Calculated properties

Within r²SCAN, hexagonal ScCo6Ge6 [P6/mmm] is found to have a density ρ of 8.32 g cm⁻³, an E_hull (compound itself excluded from the hull) of 35 meV/atom, an E_coh of 4.49 eV per atom and a DOS at the Fermi level of 0.36 per eV per atom.
Within r²SCAN+DMFT at 600 K, paramagnetic, with an assumed rate for phonons, full-Heusler Cu2MnIn (double counting: following, bands: r2scan, kelvin: 600) is found to have a ρ (paramagnetic, DMFT, T = 600 K) of 62.8 μΩ·cm and a paramagnetic DMFT Seebeck coefficient at 600 K of 19 uV/K.
Within r²SCAN+U, monoclinic Cr4O(PO4)2 [P21/c] is found to have a modulus of rigidity of 43 GPa and a tensile modulus of 113 GPa.
The (001) surface of orthorhombic TiV2C2 [Immm] was studied in r²SCAN, where its surface energy equals 3.04 J m⁻².
monoclinic Sc5GeSe5 [C2/m] was studied in phonons alone in PBEsol, at 300 K, where its electron λ_mfp(300 K) equals 12.6 nm.
Within r²SCAN+rVV10, with independent particles, hexagonal BaCuBi [P63/mmc] is found to have a thin-film extinction coefficient (k) at λ = 365 nm of 2.12 and a film refractive index at 365 nm of 2.67.
monoclinic AgZnCl3 [C2/c] was studied in r²SCAN+rVV10, where its density ρ equals 3.98 g cm⁻³, its E_hull (compound itself excluded from the hull) equals 15 meV/atom and its E_coh equals 2.87 eV per atom.
Within DD-r²SCANH with spin-orbit coupling, monoclinic Ca3Ge2P4 [P21/c] is found to have a minimum direct energy gap less the fundamental gap with the dielectric-dependent hybrid DD-r²SCANH of 0.08 eV.
The (001) surface of D022 VNi3 (no spin) was studied in r²SCAN, where its surface energy equals 2.88 J m⁻².
BaRuSi [P4/nmm] was studied in r²SCAN, where its cell volume per atom equals 29.9 Å3/atom.
The (10-10) surface of rhombohedral La6MoO12 [R-3] was studied in r²SCAN, where its surface energy equals 0.82 J m⁻².
Within r²SCAN+rVV10, the (023) surface of orthorhombic MgTi2O4 [Cmcm] is found to have a vacuum work function of 3.40 eV.